Relaxed structures from a DFT study of O on S's site in free-standing monolayer GeS (puckered)

They can include metastable forms and reference structures, such as a clean host or a free molecule. Learned potentials proposed many of the starting structures, and made any amorphous part.

A slab (Ge50OS49, charge +1, net moment 1 μB), relaxed in HSE06:
100
Lattice="17.7165 0 0 0 23.2662 0 0 0 19" pbc="T T F"
Ge -0.001 4.646 8.026
Ge 3.559 4.619 8.12
Ge 14.157 4.618 8.118
Ge 3.523 23.128 8.097
Ge 14.194 23.127 8.098
Ge -0.001 0.042 8.152
Ge 7.088 4.57 8.157
Ge 10.63 4.57 8.156
Ge 7.074 23.169 8.167
Ge 10.644 23.169 8.168
S 1.764 3.03 8.3
S 15.953 3.029 8.301
Ge 0.001 9.29 8.267
Ge 3.558 9.278 8.28
Ge 7.09 9.251 8.296
Ge 10.626 9.251 8.294
Ge 14.159 9.278 8.277
Ge 0 18.521 8.285
Ge 3.531 18.532 8.294
Ge 7.086 18.542 8.308
Ge 10.632 18.542 8.31
Ge 14.186 18.533 8.296
S 5.3 2.981 8.431
S 12.417 2.979 8.432
Ge 0.001 13.909 8.358
Ge 3.55 13.906 8.361
Ge 7.089 13.905 8.368
Ge 10.627 13.905 8.367
Ge 14.168 13.907 8.36
S 8.859 2.966 8.465
S 1.778 7.682 8.53
S 15.939 7.682 8.528
S 1.716 21.624 8.54
S 5.312 21.56 8.507
S 8.859 21.595 8.545
S 12.405 21.56 8.51
S 16.001 21.623 8.541
S 8.858 7.643 8.578
S 5.315 7.654 8.571
S 12.401 7.654 8.567
S 1.776 12.309 8.669
S 5.322 12.307 8.682
S 8.858 12.308 8.687
S 12.395 12.307 8.68
S 15.941 12.31 8.668
S 1.773 16.928 8.653
S 15.943 16.929 8.655
S 5.312 16.957 8.668
S 8.859 16.955 8.676
S 12.405 16.958 8.67
O 0 0.955 9.875
S 3.448 0.664 10.347
S 14.269 0.664 10.349
S 7.047 0.682 10.443
S 10.671 0.683 10.445
S 0 5.275 10.364
S 3.523 5.254 10.444
S 14.193 5.256 10.442
Ge 1.491 2.11 10.517
Ge 16.227 2.109 10.518
S 7.079 5.254 10.466
S 10.639 5.255 10.465
S 0 9.941 10.586
S 3.544 9.939 10.597
S 7.088 9.932 10.607
S 10.629 9.932 10.605
S 14.173 9.939 10.594
S 0.001 19.297 10.56
S 3.525 19.332 10.567
S 7.079 19.336 10.581
S 10.637 19.336 10.582
S 14.193 19.334 10.57
Ge 5.23 2.273 10.724
Ge 12.488 2.273 10.726
S 0 14.628 10.655
S 3.546 14.633 10.657
S 7.086 14.643 10.661
S 10.631 14.642 10.661
S 14.171 14.631 10.656
Ge 8.858 2.255 10.763
Ge 5.296 6.836 10.836
Ge 8.859 6.835 10.843
Ge 12.421 6.838 10.833
Ge 1.754 6.856 10.791
Ge 15.962 6.857 10.79
Ge 1.749 20.926 10.843
Ge 5.297 20.942 10.83
Ge 12.42 20.942 10.832
Ge 15.97 20.927 10.844
Ge 1.77 11.533 10.949
Ge 15.946 11.533 10.948
Ge 8.858 20.935 10.86
Ge 5.315 11.526 10.961
Ge 8.859 11.521 10.965
Ge 12.402 11.526 10.959
Ge 1.77 16.235 10.958
Ge 5.31 16.239 10.969
Ge 8.859 16.24 10.974
Ge 12.408 16.237 10.97
Ge 15.947 16.234 10.959
